First-principles data

Crystal, Symmetry, Case, Method, Remark, Substitution energy E_sub [eV]
AlGa5P5As, P3m1, "silicon incorporated on the phosphorus sublattice (site 1 of 5), 1-in-15 replacement", LDA, doubtful: it includes the strain energy of another functional's geometry, 1.57